Task: estimate the MACE-MPA-0 (machine-learned potential) result for B5AlP4As2 (Cm).
Answer: B0 134 GPa

Task: estimate the revPBE+D3(BJ) result for beta-LiAg (Pm3̄m, #221).
Answer: B0 63 GPa

Q: What does PET-OMat-S (machine-learned potential) give for In₃AlAs₃Bi (R3m, #160)?
A: The B0 is 44 GPa.

Q: What does SevenNet-0 (machine-learned potential) give for MgPtO₂ (R3̄m, #166)?
A: The B0 is 92 GPa.